Calculated properties

According to r²SCAN+rVV10, Ta–Ti–Sc–O glass (17.3 at.% Ta, 11.4 at.% Ti, 2.2 at.% Sc and 69.2 at.% O) (remark: a learned potential made the glass) has an electronic contribution to the dielectric constant of 4.65 and a static dielectric constant (electronic + ionic) of 23.1.
According to r²SCAN+rVV10, GeTeSe glass (atomic ratio Ge:Te:Se = 17:63:20) (remark: a learned potential made the glass; this method failed its lab check; its conductivities tend to be low) has a k_AF (T = 100 K) of 0.116 W m-1 K-1, a k_AF (T = 150 K) of 0.120 W m-1 K-1, a k_AF (T = 200 K) of 0.121 W m-1 K-1, a k_AF (T = 250 K) of 0.122 W m-1 K-1, a k_AF (T = 400 K) of 0.122 W m-1 K-1 and a k_AF (T = 500 K) of 0.123 W m-1 K-1.
According to r²SCAN+rVV10, amorphous Hf53Ti47 oxide (remark: a learned potential made the glass) has a harmonic heat capacity at 500 K of 0.444 J/(g K) and a harmonic heat capacity at 600 K of 0.460 J/(g K).
According to r²SCAN, amorphous W51Y20Pd17Al12 (remark: a learned potential made the glass; the alloy has partly unmixed) has a Kubo-Greenwood resistivity at 300 K of 195 μΩ-cm.